1. Al3Zr (I4/mmm), randomly placed Cl atoms on Zr sites, D023 structure, 5.8 per 100 lattice sites, or 23% of the Zr sites: GGA-PBEsol (remark: many defects may have changed form on relaxing) shortest Cl–Cl distance 2.97 angstrom, minimum interatomic distance r_min for Cl-Zr pairs 3.85 angstrom, minimum interatomic distance r_min for Cl-Al pairs 2.30 angstrom, shortest Zr–Zr distance 3.90 angstrom, minimum interatomic distance r_min for Zr-Al pairs 2.73 angstrom, shortest Al–Al distance 2.57 angstrom